{"formula": "K5NaSb2O8", "sg": "P2", "xc": "DFT (PBE)", "calculated band gap [eV]": 1.9}